Computed values

isolated Re adatom on Pt(111); r2SCAN+rVV10; nearest-neighbor Pt distance at the lowest-energy site 2.32 Å; vertical adatom height in the most favourable adsorption site, referenced to the clean surface's outermost atom 1.50 Å; net atomic charge from Bader analysis at the most stable site 0.74 e; absolute Hirshfeld spin moment of the adatom at its most stable site 1.10 μB; hcp−fcc hollow-site energy difference 0.240 eV
rhodium aluminide (RhAl) (Pm3̄m), Ti solute, element-rich limits at μi = μi(pure element) or where a vacancy formation energy reaches zero, other compounds neglected; RPBE on r2SCAN geometries (remark: the same calculation in r2SCAN missed its lab check); Rh-rich equilibrium activation enthalpy of diffusion via V_Al, with its most stable site as the zero of energy 2.47 eV; equilibrium Ea for Al-vacancy-assisted diffusion from the ground-state site, Al-rich 4.05 eV
rock salt-type Al₀.₇₅Sc₀.₂₅N:Ca,Si (4.17% Ca, 4.17% Si, relative to all cations), cell and ions relaxed to zero stress, single Al₃₂Sc₁₂Si₂Ca₂N₄₈ SQS cell; DFT-r2SCAN (remark: the same calculation in r2SCAN+rVV10 missed its lab check); total energy relative to the wurtzite structure 246.7 meV per formula unit
copper (Cu) (Fm3̄m), interstitial H paired with Rh substituting for Cu, separated by 3.18 Å, 3 host atoms adjacent to both, 6 Cu around H, 108-site supercell; PBEsol on rescaled r2SCAN geometries (remark: not checked against measurements); binding energy (positive for attraction) -0.040 eV